First-principles data

PtSeTe in P3m1, Bi substituting for Te, 1 in 9 | DFT (PBE) | electronic DOS in a window of about ±0.4 eV centered on the Fermi energy: 0.312 states/eV per atom
rhombohedral C2Si3 in R3m, no. 160, substitutional B impurity at the C site (site 4 of 4), doped with 6.25% boron | PBE+D3(BJ) | electronic DOS in a window of about ±0.4 eV centered on the Fermi energy: 0.176 states/eV per atom